amorphous HfO2 with 6.7 OH per nm², reaction O-H* + Hf(OtBu)4 → O-Hf(OtBu)3* + tBuOH (Hf(OtBu)4 = tetrakis(tert-butoxo)hafnium) at a full inhibitor layer of bis(dimethylamino)dimethylsilane (bound by SiMe2(NMe2)2 + H* → SiC4H12N* + C2H7N; 1.7 per nm²), less one molecule per cell,, 1.19 nm² cell | optB88-vdW//r2SCAN+rVV10 (remark: not checked against measurements; crowded by its periodic images; one patch of a glass that a learned potential made) | reaction barrier from the adsorbed state 0.56 eV
Ir(111), with a quarter layer of O in fcc hollows (2×2), reaction Pt(MeCp)Me3 → C9H15Pt* + H* (dissociative adsorption), 1.02 nm² cell | rev-vdW-DF2//r2SCAN+rVV10 (remark: r2SCAN+rVV10 missed its lab check on barriers) | energy barrier measured from the adsorbed state 0.99 eV | ΔE‡ measured from the infinitely separated reactants -0.20 eV | reverse reaction barrier 0.38 eV | energetic span δE, max(E$_{j}$ − E$_{i}$) with state j after state i 0.99 eV
dried amorphous SiO2, with strained, exposed Si and 1.4 free OH per nm², reaction SiH3Me → SiH2Me* + H* (opening one of the surface's Si-O bonds; SiH3Me = methylsilane), 1.45 nm² cell | r2SCAN+rVV10 (remark: this method missed its lab check on barriers; one patch of a glass that a learned potential made; the slab has a lower form) | reaction barrier from the adsorbed state 0.23 eV | transition-state level, with the zero of energy at the separated reactants -0.18 eV
NH$_{2}$/NH-terminated amorphous Si$_{3}$N$_{4}$ (4.3 NH$_{2}$/nm², 4.3 NH/nm²), reaction MoOF4 → MoOF3* + F*, 1.16 nm² cell | rev-vdW-DF2//r2SCAN+rVV10 (remark: r2SCAN+rVV10 missed its lab check on barriers; an electron probably moves on adsorption; its edge-sharing tetrahedra may be unusually reactive; one patch of a glass that a learned potential made; the slab has a lower form) | reaction barrier from the adsorbed state 1.07 eV
GaN (10$\bar{1}$0) surface, otherwise clean, reaction N2H4(g) + H* → N2H3* + H2(g) (exchange with a surface group; the molecule's H atom bonds to the surface group's H atom, and the rest of the molecule stays on the surface) at a surface Ga atom, 1.32 nm² cell | r2SCAN+rVV10 (remark: not checked against measurements; the barrier may be largely the molecule's release from another site) | energy barrier measured from the adsorbed state 2.14 eV | ΔE‡ measured from the infinitely separated reactants -0.06 eV | E$_{b}$,rev referenced to the adsorbed products 1.31 eV
Si$_{0.5}$Ge$_{0.5}$(100)-(2×1):Cl (one Cl per dimer atom), etch step (*Ge)2(*GeCl)SiCl + HCl(g) → (*Ge)(*GeCl)SiCl2 + *GeH (HCl breaking the Si-Ge back bond), at the Si that starts bonded to Cl at 2.04, Ge at 2.38, Ge at 2.39 and Ge at 2.46 Å, whose 2.38 Å bond breaks, 1.22 nm² cell | rev-vdW-DF2//r2SCAN+rVV10 (remark: r2SCAN+rVV10 missed its lab check on barriers; one random arrangement of the alloy) | activation energy E$_{a}$ with respect to the adsorbed reactant state 1.52 eV | transition-state energy minus the sum of the isolated reactant energies 1.37 eV | activation energy of the reverse reaction 1.08 eV | overall barrier height (largest energy of any state relative to any preceding state) 1.52 eV
otherwise H-terminated Si(001)-(2×1), reaction H2O(g) → OH* + H* (dissociative adsorption) at neighbouring atoms of two dimers in one row (bare Si and bare Si), 2.36 nm² cell | rev-vdW-DF2//r2SCAN+rVV10 (remark: r2SCAN+rVV10 missed its lab check on barriers) | energy barrier measured from the adsorbed state 0.05 eV | ΔE‡ measured from the infinitely separated reactants -0.75 eV | reverse reaction barrier 2.06 eV
Mo(110) with 0.9×10¹⁴ cm⁻² F adsorbed on the terrace, etch step *MoOF2 + *F → MoOF3(g) (the Mo is an adatom, and takes F from the terrace), 1.12 nm² cell | rev-vdW-DF2//r2SCAN+rVV10 (remark: not checked against measurements) | ΔE‡ 0.46 eV
amorphous Al$_{2}$O$_{3}$ with 7.2 OH per 100 Å² of surface, reaction PH3 → PH2* + H* (with the H going to the surface's O), 1.11 nm² cell | rev-vdW-DF2//r2SCAN+rVV10 (remark: r2SCAN+rVV10 missed its lab check on barriers; includes a surface proton's move; one patch of a glass that a learned potential made; other bonds change too; the slab has a lower form) | reaction barrier from the adsorbed state 1.32 eV
amorphous TiO$_{2}$ with 4.1 OH per 100 Å² of surface, reaction Si(nPr)(OMe)3 → Si(nPr)(OMe)2* + OMe* (Si(nPr)(OMe)3 = trimethoxy(propyl)silane), 1.46 nm² cell | optB88-vdW//r2SCAN+rVV10 (remark: r2SCAN+rVV10 missed its lab check on barriers; one patch of a glass that a learned potential made) | reaction barrier from the adsorbed state 0.34 eV | transition-state level, with the zero of energy at the separated reactants -1.15 eV
otherwise H-covered Ge (001)-2×1 surface with +1.5% in-plane lattice strain, reaction Cl* + H* → HCl(g) (recombinative desorption) at the two atoms of one dimer (Ge-Cl and Ge-H), 2.64 nm² cell | rev-vdW-DF2//r2SCAN+rVV10 (remark: r2SCAN+rVV10 missed its lab check on barriers; no saddle was found) | forward reaction barrier, E$_{a}$,fwd 1.72 eV
clean (001) surface of GaAs in the β2(2×4) structure, reaction H2O(g) → OH* + H* (dissociative adsorption) at the two atoms of one dimer (bare As and bare As), the dimer is a top one, 2.55 nm² cell | rev-vdW-DF2//r2SCAN+rVV10 (remark: r2SCAN+rVV10 missed its lab check on barriers) | energy barrier measured from the adsorbed state 2.61 eV | ΔE‡ measured from the infinitely separated reactants 1.93 eV | reverse reaction barrier 0.88 eV
clean TiN(100) surface, reaction HCOOH → CHO2* + H* (by C-H scission, on the surface's metal atoms), 1.16 nm² cell | optB88-vdW//r2SCAN+rVV10 (remark: r2SCAN+rVV10 missed its lab check on barriers) | reaction barrier from the adsorbed state 1.13 eV | transition-state level, with the zero of energy at the separated reactants 0.06 eV
clean ruthenium (0001) surface, reaction Mo(C6H6)2 → C12H11Mo* + H* (by C-H scission), 1.01 nm² cell | r2SCAN+rVV10 (remark: this method missed its lab check on barriers; crowded by its periodic images; the adsorbed molecule has a nearly broken bond) | reaction barrier from the adsorbed state 1.10 eV
bare InN(11$\bar{2}$0), reaction Ge (adatom) + In (top layer) → Ge (top layer) + In (adatom) (an adatom's exchange into the top layer), 1.40 nm² cell | RPBE//r2SCAN+rVV10 (remark: not checked against measurements) | forward reaction barrier, E$_{a}$,fwd 0.64 eV | reverse barrier from an intermediate 1.97 eV
pristine AlN(10$\bar{1}$0), etch step CH3Cl(g) → CH3 (on 1 Al and 1 N) + Cl (on 1 Al) (CH3Cl breaking its C-Cl bond), 0.93 nm² cell | rev-vdW-DF2//r2SCAN+rVV10 (remark: not checked against measurements) | activation energy E$_{a}$ with respect to the adsorbed reactant state 1.15 eV | transition-state energy minus the sum of the isolated reactant energies 0.22 eV | activation energy of the reverse reaction 2.79 eV
OH-terminated a-MoO$_{3}$ (4.1 OH/nm²) as a model for molybdenum native oxide, reaction C6H11O* + H* → C6H12O at a full inhibitor layer of 3-hexyne (bound by hexyne + H* → C6H11*; 2.7 per nm²), 1.46 nm² cell | optB88-vdW//r2SCAN+rVV10 (remark: r2SCAN+rVV10 missed its lab check on layers' densities and losses; one patch of a glass that a learned potential made; the reference surface relaxed to a lower form) | activation energy (E$_{act}$) 1.27 eV | energy change of reaction, with the products still adsorbed 0.81 eV | reaction energy to the separated products 2.89 eV | desorption energy E$_{des}$ of the gas-phase product 2.08 eV
unpassivated (111)-oriented CoSi$_{2}$ with a terminal Si-Co-Si trilayer, reaction MoO2Cl2 → MoOCl2* + O*, 1.10 nm² cell | optB88-vdW//r2SCAN+rVV10 (remark: r2SCAN+rVV10 missed its lab check on barriers; a higher saddle may lie on the way; other bonds change too; the adsorbed molecule has a nearly broken bond) | reaction barrier from the adsorbed state 0.75 eV
bare m-ZrO$_{2}$($\bar{1}$11) surface, etch step CH3F(g) → CH3 (on 1 O) + F (on 1 Zr) (CH3F breaking its C-F bond), 1.33 nm² cell | r2SCAN+rVV10 (remark: not checked against measurements) | energy barrier from the adsorbed state 1.48 eV | relative energy of the transition state, with the separated reactants as zero 0.74 eV | E$_{a}$,rev 2.68 eV
Cu$_{2}$O(100) with 5.6 bridging OH/nm² (model of native copper oxide), reaction CoCp(CO)2 → C7H4CoO2* + H* (by C-H scission; CoCp(CO)2 = dicarbonyl(cyclopentadienyl)cobalt), 1.43 nm² cell | r2SCAN+rVV10 (remark: this method missed its lab check on barriers) | reaction barrier from the adsorbed state 1.33 eV | transition-state level, with the zero of energy at the separated reactants 0.53 eV
clean Si(001)-2×1, with its top layer of Ge, reaction Al (adatom) + Ge (top layer) → Al (top layer) + Ge (adatom) (an adatom's exchange into the top layer), 2.36 nm² cell | HSE06-D3(BJ)//r2SCAN+rVV10 (remark: not checked against measurements) | forward reaction barrier, E$_{a}$,fwd 0.72 eV | reverse reaction barrier 0.59 eV
adsorbate-free Pt(111), reaction RuO4 → RuO3* + O* (dissociative adsorption), 1.07 nm² cell | rev-vdW-DF2//r2SCAN+rVV10 (remark: r2SCAN+rVV10 missed its lab check on barriers; a structure isn't fully relaxed; its electronic state is in doubt) | energy barrier measured from the adsorbed state 0.64 eV
clean wurtzite ZnO(10$\bar{1}$0) surface, ligand transfer O* + Hhfac → O-H* + hfac*, which hands hfac to a top Zn atom (originally bonded to 3 O), 1.34 nm² cell | rev-vdW-DF2//r2SCAN+rVV10 (remark: not checked against measurements; a higher saddle may lie on the way; a lower path may exist; the saddle covers only a later part of the step; the saddle may be that of another motion) | E$_{a}$ from the initial state of the path 0.15 eV | relative energy of the transition state, with the separated reactants as zero -1.82 eV | highest overall barrier between any state and a later state on the energy profile 0.15 eV
(0001)-oriented 4H-SiC in which every outermost silicon atom carries one hydrogen atom, etch step (*C)3SiF + HF(g) → (*C)2SiF2 + *CH (HF breaking the Si-C back bond), 0.98 nm² cell | HSE06-D3(BJ)//r2SCAN+rVV10 with a ωB97M-V cluster correction (remark: r2SCAN+rVV10 missed its lab check on barriers; on the hexagonally stacked one of this polytype's two terraces) | activation energy E$_{a}$ with respect to the adsorbed reactant state 2.66 eV | transition-state energy minus the sum of the isolated reactant energies 2.43 eV | activation energy of the reverse reaction 1.62 eV